| compound | symmetry | functional | result |
|---|---|---|---|
| Al₈N₂As₄SbP | Fmm2, No. 42 | HSE06 | theoretical band gap 1.13 eV |
| Mo₂Pt₃Pd | Pmm2, No. 25 | EAM (force field) | volume 15.4 Å³ per atom |